DFT results

[r2SCAN] W2Si [Fddd]: a = 4.861 Å, lattice parameter b = 8.452 Å, unit cell dimension c = 16.83 Å, ρ = 15.21 g/cm3, mean nearest-neighbor separation = 2.504 Å, shortest interatomic distance = 2.438 Å
[vdW-DF] CrSCl [Pmmn], isolated sheet, 2-layer stack: largest local spin magnetic moment μ_spin = 3.098 μ_B